At the SCAN+rVV10 level, Co3 Cu1 Re2 Si3 in Amm2 (remark: doubtful: it includes the strain energy of another functional's geometry) shows a ΔH$_{mix}$ relative to ReCoSi (P$\bar{6}$2m) and CuCoSi (P$\bar{6}$2m) of 93.85 meV per atom.